Calculated properties

With r²SCAN+rVV10, we obtain for the (041) Hf2CuSi4 surface (space group Cmcm) a γ_surf of 2.02 J/m^2.